{"compound": "InAuZrTe3(010)", "space_group": "Cmcm, no. 63", "system": "7.5 Å film", "method": "SG4", "average DOS within approximately ±0.2 eV of the Fermi level [states/eV per atom]": 0.131}
{"compound": "HfTaNb2C4", "space_group": "R3m", "method": "DFT (PBEsol)", "average DOS within approximately ±0.2 eV of the Fermi level [states/eV per atom]": 0.301, "modulus of rigidity (Hill average) [GPa]": 221.1, "E_Hill [GPa]": 535.3, "second-order elastic constant C11 [GPa]": 590.8, "second-order elastic constant C12 [GPa]": 146.1, "second-order elastic constant C13 [GPa]": 186.2}
{"compound": "Rh3Ga2Al2", "space_group": "R-3m, no. 166", "method": "HSE06 hybrid DFT", "average DOS within approximately ±0.2 eV of the Fermi level [states/eV per atom]": 0.400}
{"compound": "NpTe", "space_group": "Fm-3m", "system": "(110) surface, 12.9 Å film", "method": "DFT (PBEsol)", "remark": "doubtful", "average DOS within approximately ±0.2 eV of the Fermi level [states/eV per atom]": 4.421, "spin polarization near the Fermi level [%]": 91.85}
{"compound": "WMo4Si3(101)", "space_group": "I4/mcm, no. 140", "system": "10.9 Å film", "method": "r2SCAN meta-GGA", "average DOS within approximately ±0.2 eV of the Fermi level [states/eV per atom]": 0.695}
{"compound": "Co6Ga5Al", "space_group": "Cmmm", "system": "(010) surface, 6.0 Å film", "method": "N12", "average DOS within approximately ±0.2 eV of the Fermi level [states/eV per atom]": 0.889}
{"compound": "Mg6In8Ga(0001)", "space_group": "R-3, no. 148", "system": "12.2 Å film", "method": "WC", "remark": "doubtful", "average DOS within approximately ±0.2 eV of the Fermi level [states/eV per atom]": 0.353}
{"compound": "HfZrTi2N4", "space_group": "R-3m, no. 166", "method": "TM", "average DOS within approximately ±0.2 eV of the Fermi level [states/eV per atom]": 0.392}
{"compound": "TiV5", "system": "(110) film, about 14 Å thick ({211} on the underlying cubic axes), with Cr for the outermost V", "method": "DFT (PBEsol)", "average DOS within approximately ±0.2 eV of the Fermi level [states/eV per atom]": 1.500}
{"compound": "YNiGa2", "space_group": "Cmcm", "system": "(001) surface, 13.1 Å film", "method": "SOGGA", "average DOS within approximately ±0.2 eV of the Fermi level [states/eV per atom]": 0.683}
{"compound": "dititanium nitride (Ti2N)", "space_group": "P-31m, no. 162", "system": "(10-11) surface plane, 6.5 Å film", "method": "DFT (PBEsol)", "average DOS within approximately ±0.2 eV of the Fermi level [states/eV per atom]": 0.913}
{"compound": "Ru2CuAl6", "space_group": "C2/m", "system": "(100) surface, 16.7 Å film", "method": "r2SCAN meta-GGA", "average DOS within approximately ±0.2 eV of the Fermi level [states/eV per atom]": 0.308}
{"compound": "TiPtAu(110)", "space_group": "I4mm, no. 107", "system": "7.1 Å film", "method": "DFT-LDA", "average DOS within approximately ±0.2 eV of the Fermi level [states/eV per atom]": 0.723}
{"compound": "SrPdAgAs2", "space_group": "P4/nmm", "method": "HSE06 hybrid DFT", "average DOS within approximately ±0.2 eV of the Fermi level [states/eV per atom]": 0.235}
{"compound": "LaIrIn2", "space_group": "Cmcm, no. 63", "method": "DFT (PBEsol)", "average DOS within approximately ±0.2 eV of the Fermi level [states/eV per atom]": 0.520}
{"compound": "GdPdSb", "space_group": "P6_3mc, no. 186", "method": "BEEF-vdW", "average DOS within approximately ±0.2 eV of the Fermi level [states/eV per atom]": 0.668, "spin polarization near the Fermi level [%]": -71.79, "largest atomic spin magnetic moment [Bohr magnetons]": 6.765}
{"compound": "Mg3TiNi4(110)", "space_group": "P4/mmm, no. 123", "system": "4.2 Å film", "method": "r2SCAN meta-GGA", "average DOS within approximately ±0.2 eV of the Fermi level [states/eV per atom]": 0.773}
{"compound": "PdPb2(100)", "space_group": "I4/mcm, no. 140", "system": "10.3 Å film", "method": "r2SCAN meta-GGA", "remark": "doubtful", "average DOS within approximately ±0.2 eV of the Fermi level [states/eV per atom]": 0.609}
{"compound": "ScAuAg", "space_group": "P4/mmm", "system": "(110) surface, 5.0 Å film", "method": "DFT (PBEsol)", "average DOS within approximately ±0.2 eV of the Fermi level [states/eV per atom]": 0.924}
{"compound": "YZr4N4", "space_group": "I4/m, no. 87", "method": "WC", "average DOS within approximately ±0.2 eV of the Fermi level [states/eV per atom]": 0.345}
{"compound": "Ti3GaN(100)", "space_group": "P4/mbm, no. 127", "system": "11.3 Å film", "method": "DFT-LDA", "average DOS within approximately ±0.2 eV of the Fermi level [states/eV per atom]": 0.990}
{"compound": "Ru3Rh3Co(11-20)", "space_group": "R3m, no. 160", "system": "4.0 Å film", "method": "r2SCAN meta-GGA", "remark": "doubtful", "average DOS within approximately ±0.2 eV of the Fermi level [states/eV per atom]": 1.180, "spin polarization near the Fermi level [%]": -4.25, "largest atomic spin magnetic moment [Bohr magnetons]": 2.230}
{"compound": "Hf2PtGa2", "space_group": "C2/m", "method": "HISS+SOC", "average DOS within approximately ±0.2 eV of the Fermi level [states/eV per atom]": 0.525}
{"compound": "UAsTe(100)", "space_group": "P4/nmm, no. 129", "system": "6.1 Å film", "method": "DFT-LDA", "average DOS within approximately ±0.2 eV of the Fermi level [states/eV per atom]": 2.863, "spin polarization near the Fermi level [%]": 97.32, "largest atomic spin magnetic moment [Bohr magnetons]": 2.188}